{"formula": "1T-PtSe2", "sg": "P-3m1", "case": "+3.6% shear strain between [1-100] and [11-20]", "xc": "DFT (LDA)", "density of states within about 0.2 eV of the Fermi level [states/eV per atom]": 0.241, "mean Fermi velocity [10⁵ m/s]": 3.848}
{"formula": "Mo5 Ti3", "sg": "P4/mmm", "case": "on the lattice of Ti3Co5", "xc": "vdW-DF-cx", "density of states within about 0.2 eV of the Fermi level [states/eV per atom]": 0.797}
{"formula": "L12 Pt3Ag", "sg": "Pm-3m", "case": "+1.5% uniaxial strain along [111]", "xc": "DFT-HSE06", "density of states within about 0.2 eV of the Fermi level [states/eV per atom]": 0.552}
{"formula": "Ca2 Co3 Ni1 Si4", "sg": "C222", "case": "on the lattice of Yb2Co3NiSi4", "xc": "DFT-HSE06", "density of states within about 0.2 eV of the Fermi level [states/eV per atom]": 0.269}